Computed values

amorphous 2:2:1 indium-gallium-zinc oxide, O atom (of a hydroxyl; neighbours Zn at 1.99 Å (which has 4 O), Ga at 2.05 Å (5 O), In at 2.24 Å (4 O); H at 0.977 Å; 0.98 Å from the defect) at interstitial H (charge -1; as a hydroxyl; nearest metals Ga at 2.3 Å, In at 2.4 Å, In at 2.4 Å, Zn at 2.5 Å and Ga at 2.5 Å); r2SCAN meta-GGA (remark: such values missed their lab check; a learned potential made the glass; it may ionize in a larger cell; metals trap two of the electrons, and in HSE06 such forms are almost never as stable as charge +1); ¹⁷O quadrupole coupling constant (C_Q) -5.39 MHz; quadrupole asymmetry parameter η 0.71